DFT results

According to rev-vdW-DF2//r2SCAN+rVV10, the ligand transfer F* + SiHCl(CH3)2 → Cl* + SiHF(CH3)2, which hands Cl to a top Al atom (originally bonded to 3 O and 3 F) on (0001) surface of fluorinated α-Al2O3, 15.3 F atoms/nm² (in-plane supercell area: 1.37 nm2) (remark: not checked against measurements; a surface atom is also pulled from its site) has a reaction energy (from the separated reactants to the adsorbed products, before desorption) of 1.36 eV.